DFT results

ferroelectric orthorhombic hafnium oxide, defect pair of an O vacancy and Al substituting for Hf, charge +2, spin 1/2, on the O site with 4 Hf at a mean 2.18 Å, about C1 symmetry, nucleus: Hf with 6 O at 2.00 to 2.20 Å, 3.24 Å from the atom with the most spin by hybrid DFT (HSE06) (remark: the electron may be partly the host's own; the isotropic part lacks core polarization) -> principal ¹⁷⁷Hf hyperfine value (smallest in size) -3.79 MHz, principal ¹⁷⁷Hf hyperfine value (middle in size) -3.92 MHz, principal ¹⁷⁷Hf hyperfine value (largest in size) -4.48 MHz